Calculated properties

PET-OMat-S+D3(BJ) (machine-learned potential) predicts that ZrTeSe4 in C2/m, #12 (remark: without LO-TO splitting) has a highest phonon wavenumber at q = 0 (without LO–TO splitting) of 237 1/cm.